According to r²SCAN+rVV10, tetragonal Li₂GdGaSe₄ in I-42m, No. 121 has a magnetic moment per atom of 0.00 μB/atom. According to DFT (r2SCAN), cubic rubidium chloride (RbCl) in Pm-3m, No. 221 has a magnetic moment per atom of 0.00 μB/atom. According to r²SCAN+U, triclinic Cs₄Mo₂O₇(O₂) in P1, No. 1 has a magnetic moment per atom of 0.00 μB/atom. At the DFT (r2SCAN) level, orthorhombic EuMgF₄ in Cmcm, No. 63 (remark: the magnetic order is undecided) shows a magnetic moment per atom of 1.17 μB/atom. At the DFT (r2SCAN) level, monoclinic CaFeSiO₅ in C2/c, No. 15 shows a magnetic moment per atom of 0.00 μB/atom. According to r²SCAN+rVV10, orthorhombic rhodium oxyhydroxide (RhO(OH)) in Pmn2₁, No. 31 has a magnetic moment per atom of 0.00 μB/atom. At the r²SCAN+rVV10 level, Rb2KAu3P2 in R-3m shows a magnetic moment per atom of 0.00 μB/atom. At the r²SCAN+U level, tetragonal Ba₂FeIF₆ in P4/mmm, No. 123 shows a magnetic moment per atom of 0.00 μB/atom. According to DFT (r2SCAN), cubic tetracobalt nitride (Co₄N) in Pm-3m, No. 221 has a magnetic moment per atom of 1.37 μB/atom. According to DFT (r2SCAN), rhombohedral Li₂Pt₂Ga₃Sn in R3m, No. 160 has a magnetic moment per atom of 0.00 μB/atom. At the DFT (r2SCAN) level, tetragonal CeB₄C₂ in I4/mmm, No. 139 shows a magnetic moment per atom of 0.00 μB/atom. According to r²SCANh, orthorhombic LiMg₂AlS₄ in Pmn2₁, No. 31 has a magnetic moment per atom of 0.00 μB/atom. According to DFT (r2SCAN), Na2Tl5In in I4/mmm has a magnetic moment per atom of 0.00 μB/atom. According to DFT (r2SCAN), orthorhombic Y₂Os₂Rh₃B₄ in Fmmm, No. 69 has a magnetic moment per atom of 0.00 μB/atom. At the r²SCAN+rVV10 level, KBiTi2O6 in P4mm shows a magnetic moment per atom of 0.00 μB/atom. At the r²SCAN+rVV10 level, tetragonal Ba₂ThSe₆ in I4₁/amd, No. 141 shows a magnetic moment per atom of 0.00 μB/atom.